Simulation summary

interstitial O near the interface of orthorhombic Hf0.5Zr0.5O2(100) on amorphous SiO2, 0.8 Å into the amorphous SiO2 from interface 2, bonded to 1 O + 1 Si at charge +2, bonded to 1 Hf + 2 Si at charge -2 / HSE06 (remark: one site in one model; a metastable level; not converged with the cell's size; this method missed its lab check; includes rebonding) / frozen-geometry -1 → -2 transition level above the valence-band top of orthorhombic Hf0.5Zr0.5O2: 4.87 eV / relaxation energy after the vertical transition from charge -1 to -2: 2.63 eV / offset ΔQ of the potential energy minima in the configuration coordinate diagram, -1/-2: 11.4 amu^½ Å